DFT results

monoclinic (P21/c) HfO2 with Sn on 6.25% of the cation sites, clamped to the polar phase's (111) plane at +2% biaxial strain, in its own lowest orientation, one quasi-random Hf30Sn2O64 cell by DFT-LDA (remark: not checked against measurements) → film energy relative to the polar orthorhombic phase (Pca2_1) film -11.3 meV per formula unit
aluminum-doped HfO2, monoclinic P21/c polymorph, 12.5% cation-site substitution, 3.12% of O sites vacant as compensation, Hf28Al4O62 SQS supercell, one configuration, matched to the polar phase's (001) plane at +2% biaxial strain, own lowest-energy orientation by GGA-PBEsol (remark: not checked against measurements; a more distorted form of the stress-free polar phase is lower) → film energy relative to the polar orthorhombic phase (Pca2_1) film -80.8 meV per formula unit
yttrium-doped Hf0.5Zr0.5O2 in the polar Pca2_1 phase, Y on 12.5% of cation sites with compensating V_O on 3.12% of O sites, Hf14Zr14Y4O62 SQS supercell, one configuration, matched to the polar phase's (001) plane at +2% biaxial strain, own lowest-energy orientation by r2SCAN+rVV10 (remark: not checked against measurements) → film energy relative to the polar orthorhombic phase (Pca2_1) film -16.2 meV per formula unit
orthorhombic antipolar HfO2 (space group No. 61, Pbca) containing beryllium on 3.12% of its cation sites and charge-balancing oxygen vacancies on 1.56% of its O sites, Hf31BeO63 SQS supercell, one configuration, matched to the polar phase's (111) plane at +2% biaxial strain, own lowest-energy orientation by HSE06 on r2SCAN+rVV10 geometries (remark: not checked against measurements) → film energy relative to the polar orthorhombic phase (Pca2_1) film 11.8 meV per formula unit
Ce-doped m-ZrO2 (P21/c), 12.5 cat% Ce, Zr28Ce4O64 SQS supercell, one configuration, matched to the polar phase's (001) plane at -2% biaxial strain, own lowest-energy orientation by r2SCAN meta-GGA (remark: not checked against measurements; the monoclinic phase is strongly distorted) → film energy relative to the polar orthorhombic phase (Pca2_1) film -17.5 meV per formula unit
orthorhombic antipolar Hf0.5Zr0.5O2 (space group No. 61, Pbca) containing strontium on 3.12% of its cation sites and charge-balancing oxygen vacancies on 1.56% of its O sites, Zr16Hf15SrO63 SQS supercell, one configuration, matched to the polar phase's (111) plane at +1% biaxial strain, own lowest-energy orientation by GGA-PBEsol (remark: not checked against measurements) → film energy relative to the polar orthorhombic phase (Pca2_1) film -8.4 meV per formula unit
antipolar orthorhombic (Pbca) HfO2 with Sc on 6.25% of the cation sites and compensating vacancies on 1.56% of the O sites, clamped to the polar phase's (001) plane at -1% biaxial strain, in its own lowest orientation, one quasi-random Hf30Sc2O63 cell by r2SCAN+rVV10 (remark: not checked against measurements) → film energy relative to the polar orthorhombic phase (Pca2_1) film -21.0 meV per formula unit
antipolar orthorhombic Pbca Hf0.5Zr0.5O2 with an uncompensated oxygen-vacancy concentration of 3.12% of O sites, Hf16Zr16O62 SQS supercell, one configuration, matched to the polar phase's (111) plane at +2% biaxial strain, own lowest-energy orientation by r2SCAN meta-GGA (remark: not checked against measurements) → film energy relative to the polar orthorhombic phase (Pca2_1) film -5.5 meV per formula unit
antipolar orthorhombic (Pbca) ZrO2 doped with 12.5 cat.% Ti, Zr28Ti4O64 SQS supercell, one configuration, matched to the polar phase's (111) plane at 0% biaxial strain, own lowest-energy orientation by r2SCAN meta-GGA (remark: not checked against measurements) → film energy relative to the polar orthorhombic phase (Pca2_1) film 4.3 meV per formula unit
monoclinic (P21/c) Hf0.5Zr0.5O2 with Be on 3.12% of the cation sites and compensating vacancies on 1.56% of the O sites, clamped to the polar phase's (111) plane at +2% biaxial strain, in its own lowest orientation, one quasi-random Zr16Hf15BeO63 cell by GGA-PBEsol (remark: not checked against measurements) → film energy relative to the polar orthorhombic phase (Pca2_1) film -31.1 meV per formula unit
antipolar orthorhombic (Pbca) Hf0.5Zr0.5O2 with uncompensated vacancies on 1.56% of the O sites, clamped to the polar phase's (111) plane at -2% biaxial strain, in its own lowest orientation, one quasi-random Hf16Zr16O63 cell by r2SCAN+rVV10 (remark: not checked against measurements) → film energy relative to the polar orthorhombic phase (Pca2_1) film -23.3 meV per formula unit
magnesium-doped HfO2, monoclinic P21/c polymorph, 3.12% cation-site substitution, 1.56% of O sites vacant as compensation, Hf31MgO63 SQS supercell, one configuration, matched to the polar phase's (001) plane at +2% biaxial strain, own lowest-energy orientation by HSE06 on r2SCAN+rVV10 geometries (remark: not checked against measurements) → film energy relative to the polar orthorhombic phase (Pca2_1) film -93.2 meV per formula unit